Simulation summary

We ran DFT (r2SCAN) on cadmium aluminate (space group P2_1/m, no. 11) and found that its electron band mass is 0.39 m_e.
When CoPt2Ni5 (space group Cmmm, no. 65) (on the lattice of CoFe2Ni5) is calculated with DFT (PBEsol), the total magnetic moment per atom is 0.65 Bohr magnetons per atom.
When Zr5Se8 (space group R-3m) is calculated with DFT (PBEsol), the calculated E_g is 0.00 eV.
When ScAsS (space group P4/nmm) is calculated with DFT (PBEsol), the atomic volume is 17.6 Å³ per atom.
When Fe6PtPd (space group Fm-3m) is calculated with WC, the total magnetic moment per atom is 2.08 Bohr magnetons per atom.
When LaCoIn4 (space group Cmcm, no. 63) is calculated with DFT (LDA), the calculated E_g is 0.00 eV.
We ran DFT (PBEsol) on Na2In2S3Te (space group C2, no. 5) and found that its speed of sound (shear waves, polycrystal) is 1.460 km/s and its θ_D from the mean sound velocity is 160.5 K.
When PrTeCl (space group P4/nmm, no. 129) is calculated with DFT (r2SCAN), the total magnetic moment per atom is 0.67 Bohr magnetons per atom.
We ran MS1 on Ga2AlB2As5 (space group P1) and found that its electron band mass is 0.33 m_e.
When Fr2NiH4 (space group I4/mmm, no. 139) (on the lattice of Fr2PtH4) is calculated with hybrid DFT (HSE06), the mean NN distance is 2.029 Å and the mean Ni-site bond distance (CN = 4) is 1.542 Å.
We ran revTPSS on Mo3RuIrPt (space group Amm2, no. 38) (at 12 GPa) and found that its electronic DOS in a window of about ±0.4 eV centered on the Fermi energy is 0.755 states/eV per atom.
When Sr2Pt3CdSb4 (space group P-4m2, no. 115) is calculated with PET-OMat-S (machine-learned potential), the atomic volume is 24.9 Å³ per atom.
When molybdenum triboride (space group R-3m, no. 166) is calculated with hybrid DFT (HSE06), the electronic DOS in a window of about ±0.2 eV centered on the Fermi energy is 0.088 states/eV per atom.
When BiTeSe3 (space group P2_1/m, no. 11) (at 6 GPa) is calculated with OFR2, the atomic volume is 25.0 Å³ per atom.
We ran B3LYP on AgSbSe (space group Pnma, no. 62) (+1.6% uniaxial strain along [001]) (remark: doubtful: the run may have ended in a false, metastable or unconverged electronic or spin state) and found that its calculated E_g is 0.26 eV.
When Cs2UI6 (space group P-3m1, no. 164) is calculated with PBEsol+SOC, the total magnetic moment per atom is 0.18 Bohr magnetons per atom.